Simulation summary

formula & symmetry & system & theory & result & experiment \\
\hline
La2 Li2 O10 Ti3 & I4/mmm, #139 & at p = 12 GPa & GGA-PBEsol & theoretical smallest direct gap 2.025 eV & La2 Li2 O10 Ti3 (I4/mmm) at ambient pressure: band gap = 3.64 eV (powder) \\
C1 N1 Ti2 & R$\bar{3}$m, #166 & +3% strain applied along the [1$\bar{1}$00] axis & GGA-PBE & lattice constant a 3.097 Å; lattice constant c 14.81 Å; density 5.019 g/cm³; mean distance to the nearest neighbour 2.146 Å; shortest distance from N to its first shell of neighbours 2.149 Å; longest distance from N to its first shell of neighbours 2.199 Å & - \\